First-principles data

LDA on r2SCAN+rVV10 geometries gives a polar Pca2_1 Hf$_{0.5}$Zr$_{0.5}$O$_2$(001) slab between the N faces of two TiN(111) electrodes shorted together (8 cation planes thick, ordered alloy, rock-salt TiN strained to fit the film, abrupt single-domain model, polarization counted from cubic fluorite, with 1/2 O added and 1/2 H added for each outermost cation at its top interface, at the bottom electrode) (remark: the same calculation in r2SCAN+rVV10 missed its lab check; an electrode reconstructed; includes any change in the interface's bonding) a ferroelectric modulation of the electron barrier height (polarisation away from minus towards the electrode) of -2.08 eV. r2SCAN+rVV10//rev-vdW-DF2 gives the reaction Hf(N(CH3)2)4(NH2)* → Hf(N(CH3)2)3(NH2)* + N(CH3)2* on Hf/N-terminated HfN(100) (remark: this method puts whole depositions too far uphill) a reaction energy at infinite separation of the adsorbed species of -0.40 eV. r2SCAN on HSE06 geometries predicts that the $\mathrm{C_{O}}$–$\mathrm{Ca_{Hf}}$ center in m-hafnia (charge 0, spin 1, on the O site with 3 Hf at a mean 2.08 Å, about C1 symmetry, nucleus: Hf with 6 O at 2.10 to 2.17 Å and 1 C at 2.34 Å, 2.34 Å from the atom with the most spin) (remark: the isotropic part lacks core polarization) has a ¹⁷⁷Hf isotropic hyperfine parameter a$_{iso}$ of 48.8 MHz and a dipolar ¹⁷⁷Hf hyperfine coupling constant T (A∥ = a$_{iso}$ + 2T) of 4.88 MHz. GGA-PBEsol predicts that nitrogen diffusing along a symmetric Σ3 (111)[1$\bar{1}$0] tilt grain boundary in BCC molybdenum (remark: the same calculation in r2SCAN missed its lab check) has an energy change on segregation from the lowest-energy site in bulk Mo (negative if energetically favourable) of -2.42 eV. PBEsol on HSE06 geometries predicts that the $\mathrm{Te_{Si}}$–$\mathrm{F_{i}}$ center in Si (silicon) (charge 0, spin 1/2, about C3v symmetry, nucleus: Si with 4 Si at 2.35 to 2.36 Å, 5.79 Å from the atom with the most spin, mean of 6 alike) (remark: the cell is far too small for this state; sensitive to the k-mesh) has a ∫(ρ↑ − ρ↓) dV over the atom's Voronoi cell of 0.006 electrons. rev-vdW-DF2 predicts that the net deposition reaction ScI$_3$ (g) + 5⁄4 Si$_2$H$_6$ (g) -> ScSi (s) + 3⁄2 SiI$_2$ (g) + 15⁄4 H$_2$ (g) (remark: this method missed its lab check, putting depositions too far uphill) has a reaction energy (electronic) of 1.81 eV, a Gibbs free energy change at 200 °C for gaseous reactants and products each at 1 bar of 0.12 eV, a Gibbs free energy change at 300 °C for gaseous reactants and products each at 1 bar of -0.20 eV and a Gibbs free energy change at 400 °C for gaseous reactants and products each at 1 bar of -0.52 eV. ωB97X-D3(BJ) predicts that the gas-phase abstraction pathway from RhH(CO)$_4$ + Br to Rh(CO)$_4$ + HBr has a Hirshfeld atomic charge of rhodium in product 1 of 0.12 e, a r(Br–H) for the bond formed in the second product of 1.42 Å, a MBO(Br–H) for the new bond in the second product of 0.99 and a q(Br) (Hirshfeld, second product) of -0.10 e. rev-vdW-DF2 gives an ordered monolayer of the thiol C11H25NS (R-SH → RS* + ½ H2, R = 11-aminoundecyl) on bare Pt(111) (3.75 molecules per nm², 1 per cell) (remark: not checked against measurements) a reaction energy per molecule relative to the uncoated surface and gas-phase molecules (negative = favorable) of -2.58 eV, a monolayer formation energy per unit area from the uncoated surface and the gas (negative if favourable) of -9.7 eV/nm² and a bare-surface work function Φ$_0$ of 5.97 eV.